First-principles data

| Compound | Symmetry | System | Theory | Remark | Formation enthalpy [eV] |
|---|---|---|---|---|---|
| calcium carbonate | P$\bar{1}$ | neutral Ca vacancy, 30-atom cell, chemical potentials of the pure elements | MACE-MPA-0+D3(BJ) (machine-learned potential) | - | 9.2 |
| Mg-In-Sn compound Mg$_4$In$_4$Sn | I4/mmm | neutral Mg interstitial, 27-atom cell, chemical potentials of the pure elements | r²SCAN | - | 1.9 |
| titanium niobium silicide Ti$_3$Nb$_3$Si$_4$ | Amm2 | neutral Ti vacancy (6-fold site), 30-atom cell, chemical potentials of the pure elements | mBEEF | doubtful: it includes the strain energy of another functional's geometry | 3.8 |
| BaZrP2 | R-3m | neutral Zr vacancy, 28-atom cell, from the pure elements | PBEsol | - | 7.2 |
| scandium indium nitride ScInN$_2$ | Pmc2$_1$ | neutral N vacancy (site 2 of 2), 32-atom cell, chemical potentials of the pure elements | PET-OMat-S (machine-learned potential) | - | 1.8 |
| cubic strontium titanium trioxide | Pm$\bar{3}$m | neutral antisite Ti on the Sr sublattice, 40-atom cell, chemical potentials of the pure elements | SCAN+rVV10 | doubtful: it includes the strain energy of another functional's geometry | 4.5 |
| Fe-Co-Al compound Fe$_2$CoAl$_4$ | I4/mmm | neutral Fe vacancy, 28-atom cell, chemical potentials of the pure elements | PBEsol | - | 0.8 |
| Nb-Ni compound Nb$_3$Ni$_2$ | I4/mmm | neutral Nb vacancy (14-fold site), niobium-rich, 25 atoms/cell | r²SCAN | - | 2.7 |
| cesium mercury indium telluride CsHg$_2$InTe$_4$ | I222 | neutral Hg interstitial, 32-atom cell, chemical potentials of the pure elements | r2SCAN+D3(BJ)-ATM | doubtful: it includes the strain energy of another functional's geometry | -0.1 |
| TiNbCSn | P$\bar{3}$m1 | neutral Nb vacancy, 32-atom cell, chemical potentials of the pure elements | PBEsol | - | 2.9 |
| Cd4HgZn3Se8 | Cm | neutral Cd vacancy (site 4 of 4), 32-atom cell, from the pure elements | MACE-MPA-0 (machine-learned potential) | - | 2.2 |
| Sc-Pd-Au-Zn compound ScPdAuZn | F$\bar{4}$3m | neutral antisite Au on the Pd sublattice, 32-atom cell, chemical potentials of the pure elements | PBEsol | - | 0.3 |
| Ni3AgAl4 | P4/mmm | neutral Ni-on-Ag antisite, 32-atom cell, from the pure elements | LDA | doubtful: it includes the strain energy of another functional's geometry | -0.3 |
| niobium selenide Nb$_3$Se$_5$ | P1 | neutral Nb vacancy (site 5 of 6), niobium-rich, 48 atoms/cell | r²SCAN | - | 3.8 |
| MoPtNi2 | I4/mmm | neutral Mo vacancy, 32-atom cell, from the pure elements | PBEsol | - | 1.3 |
| titanium tungsten molybdenum sulfide Ti$_2$WMoS$_8$ | Pmm2 | neutral S vacancy (next to 2 Ti and 1 W), 24-atom cell, chemical potentials of the pure elements | HSE06+D3(BJ) | doubtful: it includes the strain energy of another functional's geometry | 2.4 |